First-principles data

With r²SCAN+rVV10, we obtain for hydroxyl-terminated monoclinic-phase HfO₂(001) carrying 7.6 bridging OH groups per nm², after 1.9 OH groups per nm² were each replaced by one F (1.05 nm² slab cell) a pre-modification mean Bader charge of surface Hf that becomes bonded to 1 added F of 2.70 e, a mean Bader charge of surface Hf bonded to 1 added F, after modification of 2.72 e, an initial mean bond distance to back-bonded O neighbors, intact bonds, for surface Hf that takes up 1 added F of 2.123 Å and a post-modification average Hf–O back-bond distance (unbroken bonds) at surface Hf sites with 1 added F of 2.117 Å.
With r²SCAN+rVV10, we obtain for the AlN(0001) surface precovered with 3/4 ML NH₂ and 1/4 ML NH₃ atop Al, with 8.0 HF per nm² then adsorbed (1.00 nm² slab cell) (remark: the polar slab has an unscreened field) a pre-modification mean Bader charge of surface N that becomes bonded to 1 added H of -1.53 e and a mean Bader charge of surface N bonded to 1 added H, after modification of -1.43 e.
With r²SCAN+rVV10, we obtain for the initially bare (110) surface of rutile TiO₂ after exchanging 7.8 oxygen atoms per square nanometer for 2 chlorine atoms apiece (1.15 nm² slab cell) (remark: a rebuilt layer, which a real surface needn't reach; sensitive to the slab's thickness) a ⟨q_Bader⟩ before modification, lifted surface Ti bonded to 4 added Cl of 2.34 e, a mean Bader charge after the modification, lifted surface Ti bonded to 4 Cl of the added atoms of 2.11 e, an average pre-modification Ti–O bond distance over the unbroken backbonds of lifted surface Ti coordinated to 4 added Cl of 1.816 Å and an average length of the intact Ti–O back bonds after surface modification (lifted surface Ti bonded to 4 added Cl) of 1.972 Å.
With r²SCAN+rVV10, we obtain for OH/H-terminated Si(100)-(2×1), one OH and one H per dimer with the OH all on one side of the row, with 2.5 OH per nm² replaced by Cl (1.18 nm² slab cell) a pre-modification mean Bader charge of surface Si that becomes bonded to 1 added Cl of 0.81 e, a mean Bader charge of surface Si bonded to 1 added Cl, after modification of 0.64 e, a mean d(Si–Si) of intact back bonds, pre-modification, surface Si receiving 1 added Cl of 2.379 Å and a mean d(Si–Si) of intact back bonds, post-modification, surface Si with 1 added Cl of 2.375 Å.
With r²SCAN+rVV10, we obtain for α-quartz SiO2(0001) with 9.7 geminal silanols per nm², after adsorbing 5.6 HCl per nm² (1.44 nm² cell) a pre-modification mean Bader charge of surface Si that becomes bonded to 1 added Cl of 3.35 e, a mean Bader charge of surface Si bonded to 1 added Cl, after modification of 3.29 e, an initial mean bond distance to back-bonded O neighbors, intact bonds, for surface Si that takes up 1 added Cl of 1.620 Å and a post-modification average Si–O back-bond distance (unbroken bonds) at surface Si sites with 1 added Cl of 1.614 Å.
With r²SCAN+rVV10, we obtain for initially bare amorphous Al2O3, after adsorbing 5.4 HCl per nm² (1.11 nm² cell) (remark: a rebuilt layer, which a real surface needn't reach; one patch of a glass that a learned potential made) a ⟨q_Bader⟩ before modification, lifted surface Al bonded to 2 added Cl of 2.57 e, a mean Bader charge after the modification, lifted surface Al bonded to 2 Cl of the added atoms of 2.53 e, an average pre-modification Al–O bond distance over the unbroken backbonds of lifted surface Al coordinated to 2 added Cl of 1.719 Å and an average length of the intact Al–O back bonds after surface modification (lifted surface Al bonded to 2 added Cl) of 1.829 Å.
With r²SCAN+rVV10, we obtain for rearranged, initially bare β-Si₃N₄(0001) with 0.7 N/nm² each replaced by 3 Cl (1.50 nm² slab cell) (remark: a rebuilt layer, which a real surface needn't reach) a pre-modification mean Bader charge of surface Si that becomes bonded to 1 added Cl of 3.07 e, a mean Bader charge of surface Si bonded to 1 added Cl, after modification of 3.16 e, an initial mean bond distance to back-bonded N neighbors, intact bonds, for surface Si that takes up 1 added Cl of 1.768 Å and a post-modification average Si–N back-bond distance (unbroken bonds) at surface Si sites with 1 added Cl of 1.734 Å.